formula, system, method, remark, areal density of contacts from the film's O to the electrode's Zr [per nm²], shortest length of contacts from the film's O to the electrode's Zr [Å], mean length of contacts from the film's O to the electrode's Zr [Å], areal density of contacts from the film's Zr to the electrode's Zr [per nm²], shortest length of contacts from the film's Zr to the electrode's Zr [Å], mean length of contacts from the film's Zr to the electrode's Zr [Å]
shorted metal-ferroelectric-metal structure of Pca2_1 ZrO2(001) with Zr-terminated ZrN(111) as top and bottom electrodes, "8 cation planes thick, rock-salt ZrN strained to fit the film, abrupt single-domain model, polarization counted from cubic fluorite, at the interface that the polarization points toward", r²SCAN+rVV10, not checked against measurements; the electrode is strained by up to 6.2%; the film reconstructed here, 22.5, 2.20, 2.30, 27.5, 3.03, 3.48